rubidium tin trichloride [P21/m, monoclinic] | HSEsol | theoretical minimum direct energy gap 3.835 eV